C17H22B10 (P-1, No. 2) by PBE0 => theoretical bandgap 3.46 eV